Simulation summary

| Formula | Space group | Case | Theory | Remark | Result |
|---|---|---|---|---|---|
| Si | Fd-3m | Te on Si's site at the Lomer edge dislocation, Burgers vector 1/2⟨110⟩, line along ⟨110⟩, glide plane (001), core structure: 5/7 ring, one defect per 15.4 Å of line | dielectric-dependent r2SCAN hybrid on r2SCAN geometries | the same calculation in r2SCAN missed its lab check; the crystal between the cell's cores is strongly sheared | defect–dislocation binding energy at midgap EF, q = +1 at the core and q = +2 in the bulk, positive for attraction 1.04 eV |
| molybdenum (Mo) | Im-3m, No. 229 | osmium replacing molybdenum at the pure edge (1/2)⟨111⟩ dislocation, slip vector 1/2⟨111⟩ on (110), line sense along ⟨112⟩, one defect per 7.7 Å of dislocation length | r2SCAN on PBEsol geometries | this method missed its lab check in other metals | segregation energy to the dislocation, sign chosen so that positive means attraction 0.79 eV |
| SiC | P63mc | Ni on Si's site at the Si core of the basal 30° Shockley partial, 4H polytype, Burgers vector 1/3⟨1-100⟩, line along ⟨11-20⟩, glide plane (0001), core structure: glide set, with its core atoms paired along the line, one defect per 12.3 Å of line | dielectric-dependent r2SCAN hybrid on r2SCAN geometries | the same calculation in r2SCAN missed its lab check in Si | defect–dislocation binding energy at midgap EF, q = 0 at the core and q = -1 in the bulk, positive for attraction 1.45 eV |
| Ge | Fd-3m | Sb on Ge's site at the perfect screw dislocation, Burgers vector 1/2⟨110⟩, line along ⟨110⟩, core structure: glide set, reconstructed with a double period, one defect per 16.1 Å of line | HSE06 on r2SCAN geometries | the same calculation in r2SCAN missed its lab check in Si; an electronic state is unsure | binding energy to the dislocation in charge state +1 (positive = attractive) 0.23 eV |
| GaAs | F-43m | Cu on Ga's site at the As core of the 90° Shockley partial, Burgers vector 1/6⟨112⟩, line along ⟨110⟩, glide plane (111), core structure: glide set, with the double-period reconstruction, one defect per 16.0 Å of line | r²SCAN | this method missed its lab check in Si; includes the potential of a charged line, which depends on the cell | binding energy to the dislocation (positive = attractive) at a Fermi level 0.2 eV above the VBM 0.91 eV; binding energy to the dislocation (positive = attractive) at a Fermi level 0.82 eV above the VBM 1.11 eV |
| GaN | P63mc | interstitial Cu at the threading mixed (a+c) dislocation, Burgers vector 1/3⟨11-23⟩, line along [0001], glide plane (1-100), lowest core structure found, one defect per 10.4 Å of line | r²SCAN | this method missed its lab check in Si; the core shifts or is rebuilt, so it depends on the defects' spacing; may not be converged with the cell's size | binding energy to the dislocation in charge state +1 (positive = attractive) 3.79 eV |